Aluminum-site gallium (GaAl) (4-fold site) in Al$_2$CTe (R3m, #160) (1 in 32) was studied in r2SCAN meta-GGA, where its ΔE$_{sub}$ equals 0.5 eV.

Within MACE-MPA-0 (machine-learned potential), nitrogen-site oxygen (ON) (next to 3 Hf and 3 Ti) in HfZr$_2$TiN$_4$ (R3m, #160) (1 in 16) is found to have a ΔE$_{sub}$ of -1.6 eV.

Tellurium-site antimony (SbTe) (site 1 of 4) in SnGe$_4$SeTe$_4$ (Cm, #8) (1 in 12) was studied in MACE-MPA-0 (machine-learned potential), where its ΔE$_{sub}$ equals 0.7 eV.

Within GGA-PBE, titanium-site manganese (MnTi) in Ti$_2$CN (R$\bar{3}$m, #166) (1 in 14) is found to have a ΔE$_{sub}$ of 3.0 eV.